Calculated properties

Within vdW-DF, Cs2RbCrF6 in Fm-3m is found to have a net magnetic moment of 0.30 μB per atom. The (11-20) facet of PbMn2Cl6 in P-31m (12.9 Å film) was studied in EV93, where its net magnetic moment equals 1.11 μB per atom.